Computed values

NbTiC$_{2}$ (P4/mmm, tetragonal) / DFT-PBEsol / formation enthalpy -0.81 eV per atom
ScYN$_{2}$ (P-4m2, tetragonal) / DFT (LDA) / formation enthalpy -1.89 eV per atom
AuAgI$_{2}$ (I4/mcm, tetragonal) / LAK (remark: doubtful: it includes the strain energy of another functional's geometry) / formation enthalpy -0.05 eV per atom
ZnBeS$_{2}$ (P-4m2, tetragonal) / DFT-PBEsol / formation enthalpy -0.94 eV per atom
TaSiC2 (P-4m2) / DFT-PBE / formation enthalpy 0.19 eV per atom
CuLi$_{2}$Sb (P6$_{3}$/mmc, hexagonal) / DFT (LDA) / formation enthalpy -0.44 eV per atom
In2AlSbAs2 (I-4m2) / DFT-PBEsol / formation enthalpy -0.19 eV per atom
CuPt-type In$_{0.5}$Ga$_{0.5}$P / DFT-r2SCAN / formation enthalpy -0.40 eV per atom
TiMg$_{3}$B$_{8}$ (P6/mmm, hexagonal) / DFT-PBEsol / formation enthalpy -0.32 eV per atom
AuPdSiSb (P3m1, trigonal) / DFT-PBE / formation enthalpy -0.12 eV per atom
ZnSiN$_{2}$ (zinc silicon nitride) (R-3m, rhombohedral) / PET-OMat-S (machine-learned potential) / formation enthalpy -0.37 eV per atom
Ca$_{3}$PCl$_{3}$ perovskite / DFT-PBEsol / formation enthalpy -2.06 eV per atom
SnCuSc (F-43m, cubic) / PET-OMAD-S (machine-learned potential) / formation enthalpy -0.61 eV per atom
Hf$_{2}$Ni$_{3}$S$_{2}$ (R-3m, rhombohedral) / DFT-r2SCAN / formation enthalpy -0.59 eV per atom
InRu$_{2}$W (Fm-3m, cubic) / DFT-PBEsol / formation enthalpy 0.15 eV per atom
NbTiGe (P3m1, trigonal) / DFT-PBE / formation enthalpy -0.08 eV per atom